Calculated properties

According to r²SCAN, GaZnMgCa (space group F-43m) has a reflectance (450 nm) of 68 %, a reflectance (550 nm) of 79 %, a reflectance (633 nm) of 79 % and a reflectance (650 nm) of 78 %.

At the HSE06 level, Ca2MgFeSi4O12 (space group C2) shows a calculated band gap of 3.9 eV.

According to r²SCAN, Fe5Co3 (space group P4/mmm) has a mean Bader charge (Fe) of 0.15 e and a mean Bader charge (Co) of -0.26 e.

At the r²SCAN level, Ba2C (space group P4/mmm) shows a resistivity times mean free path along worst axis of 69.5 ×10⁻¹⁶ Ω m² and a spin polarisation of current of -4 %.

At the r2SCAN+rVV10 level, C5H8CuO5 (space group P21/c) shows a hole mass (along b) of 31 m_e.

At the r²SCAN level, InPd5P (space group P4/mmm) shows a states at the Fermi level per eV per atom of its element (Pd 4d) of 0.11, a states at the Fermi level per eV per atom of its element (In 5s) of 0.048, a states at the Fermi level per eV per atom of its element (In 5p) of 0.15 and a states at the Fermi level per eV per atom of its element (P 3p) of 0.19.

According to r2SCAN+rVV10, Y2SbS (space group R-3m) has an interband ε2 (0.5 eV) of 12, an interband ε2 (0.75 eV) of 12, an interband ε2 (1 eV) of 11, an interband ε2 (1.25 eV) of 7.9, an interband ε2 (1.5 eV) of 6.7 and an interband ε2 (2 eV) of 6.0.

At the r²SCAN level, CaGd4O7 (space group P-1) shows an electrons per atom (filled shells, Gd 5d) of 1.2, a band centre from the valence band top (filled shells, Gd 5d) of -2.12 eV, an electrons per atom (filled shells, Gd 4f) of 7.1, a band centre from the valence band top (filled shells, Gd 4f) of -2.09 eV, an electrons per atom (filled shells, O 2p) of 4.9 and a band centre from the valence band top (filled shells, O 2p) of -1.56 eV.

At the r²SCAN level, ZnAu2Ba3 (space group P4/mmm) shows an interband ε2 (3 eV) of 2.4 and an interband ε2 (5 eV) of 4.5.

At the r²SCAN level, In2NiGd (space group Cmcm) shows a field gradient Vzz (Gd) of 9.73 ×10²¹ V/m², a field gradient's asymmetry (Gd) of 0.82, a quadrupole coupling size (Gd) of 299 MHz, a highest NQR line (Gd) of 165 MHz, a field gradient Vzz (Ni) of -3.01 ×10²¹ V/m² and a field gradient's asymmetry (Ni) of 0.55.

According to r2SCAN+rVV10, C15H15Br2NO4 (space group P-1) has an electron mass (at 19° from the normal to the ac plane) of 9.4 m_e and an electron mass (at 16° from a) of 23 m_e.

According to r²SCAN, ScHf2Rh2 (space group Cmcm) has an energy of formation of -0.8 eV/atom.

At the r2SCAN+U+rVV10 shifted to the HSE06 gap level, LiBiMnBr6 (space group P-31c) shows a refractive index at long wavelengths of 2.13, an electronic permittivity of 4.54, a refractive index at 589 nm of 2.22, a birefringence at long wavelengths of 0.049, a birefringence at 589 nm of 0.058 and a Abbe number of 16.

At the r2SCAN+rVV10 shifted to the HSE06 gap level, C14H6S4 (space group C2/c) shows an onset of direct absorption at 1 per μm of 2.89 eV, a calculated onset above band gap of 0.05 eV, an onset of direct absorption at 10 per μm of 2.92 eV, a direct absorption at 589 nm of 0.00 per μm and an efficiency of an ideal solar cell 0.5 μm thick by direct absorption of 5.8 %.

According to r²SCAN, Co2ZrY2 (space group Immm) has an elastic constant (C11) of 117 GPa, an elastic constant (C12) of 81.5 GPa, an elastic constant (C13) of 58.7 GPa, an elastic constant (C22) of 142 GPa, an elastic constant (C23) of 23.5 GPa and an elastic constant (C33) of 110 GPa.

At the r²SCAN level, SnPd5Ti6 (space group Immm) shows a states at the Fermi level per eV per atom of its element (Ti 3d) of 1.12, a states at the Fermi level per eV per atom of its element (Pd 4d) of 0.30, a states at the Fermi level per eV per atom of its element (Sn 5s) of 0.058 and a states at the Fermi level per eV per atom of its element (Sn 5p) of 0.22.

According to r²SCAN, PaKOS2 (space group P4/mmm) has a nearest neighbours (Pa–O) of 2.10 Å, a nearest neighbours (Pa–S) of 2.68 Å and a nearest neighbours (K–S) of 3.40 Å.

At the r2SCAN+rVV10 level, AuLa4Se2S (space group P2/m) shows a calculated band gap with spin-orbit coupling of 0.00 eV.

At the r²SCAN level, Cu4O9P2 (space group Pnma) shows an elastic constant (C11) of 328 GPa, an elastic constant (C12) of 77.1 GPa, an elastic constant (C13) of 69.2 GPa, an elastic constant (C22) of 154 GPa, an elastic constant (C23) of 80.8 GPa and an elastic constant (C33) of 119 GPa.

According to r2SCAN+rVV10, C4H12CuN10O8 (space group P21/c) has an electron mass (along b) of 8.3 m_e, an electron mass (along [10−1]) of 9.2 m_e and an electron mass (at 27° from the normal to the bc plane) of 19 m_e.

At the r²SCAN level, Ir4FeV5 (space group P4/mmm) shows a mean Bader basin volume (V) of 9.3 Å³, a mean Bader basin volume (Fe) of 13.4 Å³ and a mean Bader basin volume (Ir) of 18.4 Å³.

At the r2SCAN+U level, CoBaO3 (space group Cmcm) shows an energy of formation of -1.8 eV/atom.

At the r2SCAN+rVV10 level, ZrHg3Se2Br6 (space group P21/c) shows a field gradient Vzz (Zr) of 1.91 ×10²¹ V/m², a field gradient's asymmetry (Zr) of 0.24, a quadrupole coupling size (Zr) of 8.11 MHz, a highest NQR line (Zr) of 2.41 MHz, a field gradient Vzz (Se) of -15.4 ×10²¹ V/m² and a field gradient's asymmetry (Se) of 0.17.

According to r2SCAN+rVV10, GaLa3Te2 (space group Fddd) has an electrons per atom (filled shells, Ga 4p) of 2.3, a band centre from the Fermi level (filled shells, Ga 4p) of -0.50 eV, an electrons per atom (filled shells, Te 5s) of 1.6, a band centre from the Fermi level (filled shells, Te 5s) of -11.59 eV, an electrons per atom (filled shells, Te 5p) of 4.4 and a band centre from the Fermi level (filled shells, Te 5p) of -3.31 eV.